r²SCAN gives MnB4 in Pnnm a rms displacement along one axis at 0 K (Mn) of 0.032 Å and a rms displacement along one axis at 0 K (B) of 0.052 Å.
r²SCAN predicts that Y3(BO3)S3 in P-1 has a rms displacement along one axis at 0 K (Y) of 0.038 Å, a rms displacement along one axis at 0 K (B) of 0.053 Å, a rms displacement along one axis at 0 K (O) of 0.058 Å and a rms displacement along one axis at 0 K (S) of 0.049 Å.
r2SCAN+U predicts that rhombohedral RbV(SO4)2 in R-3 has a rms displacement along one axis at 0 K (Rb) of 0.056 Å, a rms displacement along one axis at 0 K (V) of 0.041 Å, a rms displacement along one axis at 0 K (S) of 0.042 Å and a rms displacement along one axis at 0 K (O) of 0.062 Å.
r2SCAN+U predicts that trigonal AgNiFeF6 in P-31c has a rms displacement along one axis at 0 K (Ag) of 0.047 Å, a rms displacement along one axis at 0 K (Ni) of 0.045 Å, a rms displacement along one axis at 0 K (Fe) of 0.044 Å and a rms displacement along one axis at 0 K (F) of 0.067 Å.
r²SCAN gives orthorhombic KNa2YSi6O15 in Imma a rms displacement along one axis at 0 K (K) of 0.071 Å, a rms displacement along one axis at 0 K (Na) of 0.066 Å, a rms displacement along one axis at 0 K (Y) of 0.035 Å, a rms displacement along one axis at 0 K (Si) of 0.043 Å and a rms displacement along one axis at 0 K (O) of 0.060 Å.
r²SCAN predicts that Ba3CaPdO6 in R-3c has a rms displacement along one axis at 0 K (Ba) of 0.035 Å, a rms displacement along one axis at 0 K (Ca) of 0.044 Å, a rms displacement along one axis at 0 K (Pd) of 0.030 Å and a rms displacement along one axis at 0 K (O) of 0.058 Å.
r2SCAN+U predicts that MnGaTeO6 in C2/c has a rms displacement along one axis at 0 K (Mn) of 0.038 Å, a rms displacement along one axis at 0 K (Ga) of 0.037 Å, a rms displacement along one axis at 0 K (Te) of 0.028 Å and a rms displacement along one axis at 0 K (O) of 0.052 Å.
r2SCAN+U predicts that tetragonal VO2 in P4/ncc has a rms displacement along one axis at 0 K (V) of 0.037 Å and a rms displacement along one axis at 0 K (O) of 0.057 Å.
r2SCAN+rVV10 predicts that Na3YBr6 in P21/c has a rms displacement along one axis at 0 K (Na) of 0.084 Å, a rms displacement along one axis at 0 K (Y) of 0.045 Å and a rms displacement along one axis at 0 K (Br) of 0.056 Å.
r²SCAN gives orthorhombic perovskite NaZnF3 a rms displacement along one axis at 0 K (Na) of 0.069 Å, a rms displacement along one axis at 0 K (Zn) of 0.042 Å and a rms displacement along one axis at 0 K (F) of 0.066 Å.
r²SCAN gives orthorhombic SrTeO4 in Pbcn a rms displacement along one axis at 0 K (Sr) of 0.043 Å, a rms displacement along one axis at 0 K (Te) of 0.031 Å and a rms displacement along one axis at 0 K (O) of 0.059 Å.
r2SCAN+rVV10 gives orthorhombic ErSeI in Pmmn a rms displacement along one axis at 0 K (Er) of 0.036 Å, a rms displacement along one axis at 0 K (Se) of 0.043 Å and a rms displacement along one axis at 0 K (I) of 0.047 Å.
r²SCAN predicts that orthorhombic BeGeN2 in Pna21 has a rms displacement along one axis at 0 K (Be) of 0.057 Å, a rms displacement along one axis at 0 K (Ge) of 0.032 Å and a rms displacement along one axis at 0 K (N) of 0.047 Å.
r²SCAN gives CuMnIn4S8 in R3m a rms displacement along one axis at 0 K (Cu) of 0.053 Å, a rms displacement along one axis at 0 K (Mn) of 0.048 Å, a rms displacement along one axis at 0 K (In) of 0.041 Å and a rms displacement along one axis at 0 K (S) of 0.052 Å.
r²SCAN predicts that orthorhombic Y3Cu4Si4 in Immm has a rms displacement along one axis at 0 K (Y) of 0.036 Å, a rms displacement along one axis at 0 K (Cu) of 0.046 Å and a rms displacement along one axis at 0 K (Si) of 0.049 Å.
r²SCAN predicts that rhombohedral MgIn2TiO6 in R3 has a rms displacement along one axis at 0 K (Mg) of 0.050 Å, a rms displacement along one axis at 0 K (In) of 0.033 Å, a rms displacement along one axis at 0 K (Ti) of 0.039 Å and a rms displacement along one axis at 0 K (O) of 0.054 Å.